NaLiO (#216)
functional: PBEsol
remark: doubtful: the cell and its end members may not have kept one structure
Li2O–Na2O mixing energy (Fm-3m endmembers as reference): 144.3 meV atom⁻¹